Cu segregated to the coincidence interface between W(001) and TiN(001) (A = 0.80 nm² per solute, coincidence lattice of 8:9 surface meshes, azimuthal rotation 45°, TiN strained by -0.2% and -0.2%) was studied in RPBE (remark: not checked against measurements; an idealized interface, with no sites tried inside the TiN), where its segregation energy at the preferred site with respect to the substitutional position in bulk W (negative = exothermic) equals -2.13 eV.
An O atom (bonded to Ru, and to 2 In of the surface) of intact adsorbed RuO4 on pristine In0.5Ga0.5As(110) (surface coverage 0.69 nm⁻²) was studied in r2SCAN on r2SCAN+rVV10 geometries (remark: the alloy is an ordered stand-in; a bond of the surface opens; less sure, as electrons probably drifted into a level that the hole pulls down), where its final-state Bader charge of O, including the core-hole charge equals -0.73 e and its extra electrons in the adsorbate's Bader volumes with the core hole relative to the ground state (overestimate of charge transfer) equals 0.64.
Cu incorporated on the Ti sublattice in rutile TiO2 (spin-polarized, total moment 2 μB at charge state -1 and 1 μB at charge state -2) was studied in HISS (remark: depends on the cell's size; the host also self-traps holes; such barriers missed their lab check, and real ones can be far lower), where its classical thermal barrier for hole capture from the 1D configuration-coordinate model, starting charge state -2 equals 0.01 eV and its E_b (Marcus), hole capture, q = -2 equals 0.01 eV.
Within r2SCAN+rVV10, a near-interface V_N–F complex for h-BN on single-layer WSe2 (1.9 Å into the h-BN from interface 1) (remark: one site in one model; one charge is only metastable; includes a wider rearrangement of the stack; its depth differs with its charge; the same calculation in HSE06 missed its lab check) is found to have a (+2/0) charge transition level above the VBM of monolayer WSe2 of -0.11 eV and a (+1/0) charge transition level above the VBM of monolayer WSe2 of -0.56 eV.
Within PBEsol on HSE06 geometries, an O vacancy with added N (charge +4; spin moment 1 μB; 0.3 Å into the amorphous HfO2 from the interface; nearest its centre are N at 0.0 Å, O at 1.3 Å and O at 1.4 Å) in a stack of amorphous InGa3Zn2O8 capped with amorphous HfO2 (remark: atoms' shifts narrowly missed their lab check; one small model of the interface; includes a wider rearrangement of the stack; atoms move off their sites) is found to have an initial-state O 1s core-level shift (CLS) in binding energy due to the defect for a single atom at 2.9 Å from its centre (higher in value of 2 inequivalent sites there) of 0.68 eV, a defect-induced initial-state Hf 4f binding-energy shift for one atom 3.2 Å from the defect center (lower-valued of 2 site types at that distance) of 0.35 eV, an initial-state Hf 4f core-level shift (CLS) in binding energy due to the defect for a single atom at 3.2 Å from its centre (higher in value of 2 inequivalent sites there) of 0.58 eV, a change in initial-state O 1s binding energy caused by the defect at one atom 3.3 Å from its centre of 0.17 eV, a defect-induced initial-state O 1s binding-energy shift for one atom 3.4 Å from the defect center (lower-valued of 2 site types at that distance) of 0.39 eV and an initial-state O 1s core-level shift (CLS) in binding energy due to the defect for a single atom at 3.4 Å from its centre (higher in value of 2 inequivalent sites there) of 0.56 eV.
polar orthorhombic (Pca21) HfO2 with Y on 6.25% of the cation sites and compensating vacancies on 1.56% of the O sites ((001) film at +2% biaxial strain, one quasi-random Hf30Y2O63 cell, uniform polarization reversal through the tetragonal structure) was studied in DFT-PBEsol (remark: not checked against measurements; the tetragonal structure is no minimum here, so the path may pass by others), where its total energy change on polarization reversal with the dopant configuration frozen equals 14.1 meV per formula unit and its P_sp (half the switching charge along c) equals 42.9 μC/cm².
Within DFT-r2SCAN, Cu diffusion along the Σ11 (332)[1-10] symmetric tilt grain boundary in fcc Al (remark: this method missed its lab check; may depend on the cell's width) is found to have a minimum activation energy over directions, referenced to bulk diffusion of -0.73 eV and an activation enthalpy of s·δ·D_gb relative to volume diffusion, lowest-energy direction of -1.18 eV.
A defect pair of Sc incorporated on the Hf sublattice and the O vacancy in ZrHfO4 [#7] (at an O site coordinated by 2 Hf and 1 Zr (mean distance 2.11 Å), magnetic moment 1 μB in charge state 0 and 0 μB in charge state -1, metastable configuration in charge state -1) was studied in DD-r2SCAN (remark: such values missed their lab check), where its emission linewidth at 0 K for electron capture by the 0 charge state equals 0.46 eV.